Crystal	Symmetry	Case	Method	Remark	Result	experiment
Ni8LaP2	C2/m, no. 12	-	r²SCAN	-	lattice parameter along the a axis 10.92 Å; lattice parameter b 3.692 Å; unit-cell parameter c 8.708 Å	-
PbFeSr2O6	P2_1/c, no. 14	neutral Fe on the Pb site (Fe_Pb), 40-atom supercell, referenced to the pure elements	r2SCAN+rVV10	not the ground state; doubtful: it includes the strain energy of another functional's geometry	defect formation enthalpy ΔH_f -1.60 eV	-
Ga2MnO4	I-4, no. 82	-	GGA-PBEsol	-	largest on-site spin moment 4.090 μB	Ga2MnO4 (spinel, Fd-3m): ordered moment 3.6 μB (for Mn, Mn2+ on tetrahedral A sites, neutron diffraction)
SnRh4Sc5	P4/mmm, no. 123	-	PET-OMAD-S (machine-learned potential)	without LO-TO splitting	highest optical phonon frequency at Γ 305 cm⁻¹	-